Simulation summary

r2SCAN run on Pnma Rh2Si(010) under a thin melt-quenched Al2O3 layer, layer areal density 50 atoms/nm², average of 2 samples, 80 Å² in-plane cell (remark: a learned potential made the layer) finished: mean Rh–Al bond distance across the interface between added atoms and substrate = 2.69 Å, mean Rh–O bond distance across the interface between added atoms and substrate = 2.31 Å, mean Si–Al bond distance across the interface between added atoms and substrate = 2.73 Å, mean Si–O bond distance across the interface between added atoms and substrate = 1.73 Å